Calculated properties

| Formula | Case | Theory | Remark | Result |
|---|---|---|---|---|
| CH2CHCH2-precovered Ru(0001) (2.9 CH2CHCH2 per nm²) with adsorbed HCOOH | in-plane cell area 1.02 nm² | rev-vdW-DF2 | this method missed its lab check on clean surfaces | surface binding energy of the adsorbate, Eb (negative if bound) -0.79 eV; ΔΔE_ads vs. clean surface (positive = weaker binding) 0.05 eV |
| fluorinated monoclinic HfO2(-111) with a surface F density of 18.3 × 10¹⁴ cm⁻² | C atom (bonded to 2 H, O and C; C-O 1.47 Å, C-C 1.50 Å; one of 3 alike) of intact adsorbed Si(OEt)4, θ = 0.76 nm⁻² | HSE06 ΔSCF on r²SCAN+rVV10 geometries | not checked against measurements; the surface is metastable, as it has a lower form; a bond of the surface opens | C 1s BE shift vs. the C bonded to C, O and 2 H in tetraethoxysilane vapour 1.57 eV |
| amorphous SiO2 surface bearing 4.1 OH groups per nm² | reaction O-H* + O-VOCl2* → (O)2VOCl* + HCl (later ligand exchange; following O-H* + VOCl3 → O-VOCl2* + HCl; the grafted V is bonded to one O of the surface), A = 1.45 nm² per surface cell | transition-state theory on HSE06-D3(BJ)//r²SCAN+rVV10 | r2SCAN+rVV10 missed its lab check on barriers; one patch of a glass that a learned potential made | decadic logarithm of the kinetic constant in 1/s from the starting configuration of the reaction path at 100 °C 3.4; decadic logarithm of the kinetic constant in 1/s from the starting configuration of the reaction path at 200 °C 5.1; decadic logarithm of the kinetic constant in 1/s from the starting configuration of the reaction path at 300 °C 6.2; decadic logarithm of the kinetic constant in 1/s from the starting configuration of the reaction path at 400 °C 7.0 |
| gaseous Si(OH)2(OEt) | name: ethoxodihydroxosilicon | G0W0@ωB97X-D3(BJ)//ωB97X-D3(BJ) | not checked against measurements | electron binding energy of occupied level 1, numbered downward from the highest with degenerate levels taken together 8.2 eV; electron binding energy of occupied level 2, numbered downward from the highest with degenerate levels taken together 11.1 eV; electron binding energy of occupied level 3, numbered downward from the highest with degenerate levels taken together 11.3 eV; electron binding energy of occupied level 4, numbered downward from the highest with degenerate levels taken together 11.8 eV; electron binding energy of occupied level 5, numbered downward from the highest with degenerate levels taken together 12.6 eV; electron binding energy of occupied level 6, numbered downward from the highest with degenerate levels taken together 12.8 eV |
| tetragonal germanium(IV) oxide | V_O–Ga_Ge center, charge 0, spin 1/2, about Cs symmetry, nucleus: O with 2 Ge at 1.86 to 1.88 Å and 1 Ga at 1.89 Å, 1.86 Å from the atom with the most spin | r²SCAN on HSE06 geometries | this charge is never the stable one | e²qQ/h for ¹⁷O 8.00 MHz; ∫(ρ↑ − ρ↓) dV over the atom's Voronoi cell 0.081 electrons |
| hydroxylated α-phase Al2O3(0001) at 15.3 bridging OH per nm² | reaction O-H* + Zr(MeCp)2Me(OMe) → O-Zr(MeCp)2(OMe)* + CH4 (first ligand exchange), in-plane supercell area of 1.37 nm² | rev-vdW-DF2//r²SCAN+rVV10 | not checked against measurements | E(pre-reaction complex) − E(surface) − E(gas-phase reactant) -0.89 eV; reaction energy from separated reactants to separated products -1.68 eV; ΔE (separated reactants → adsorbed products, before desorption) -1.91 eV; energy cost of releasing the product molecule from the surface into the gas phase 0.24 eV |
| Cu(acac)2 + Cl → Cu(CH3C(O)CHC(CH2)O)(acac) + HCl in the gas phase | acac: acetylacetonate | transition-state theory with Eckart tunneling on ωB97M-V//ωB97X-D3(BJ) | not checked against measurements | log10 k_HPL at 100 °C (k in cm³/molecule/s) -10.7; log10 k_HPL at 200 °C (k in cm³/molecule/s) -10.9; log10 k_HPL at 300 °C (k in cm³/molecule/s) -10.9; log10 k_HPL at 400 °C (k in cm³/molecule/s) -11.0 |
| (OH + H)/Ge(100)-(2×1) (one pair per dimer, all OH on one side of the row) | Mg atom (in C5H5Mg; bonded to 5 C, and to 2 O of the surface) of the adsorbed product of the step O-H* + MgCp2 → O-Mg(C5H5)* + CpH, θ = 0.78 nm⁻² | PBEsol ΔSCF on r²SCAN+rVV10 geometries | its lab check passed, but had no case like this; its calibration, in a metal, may not carry over; the product may have lower forms | Mg 2p3/2 BE (vs. E_vac of the adsorbate-free surface, one-point calibration to experiment) 54.92 eV |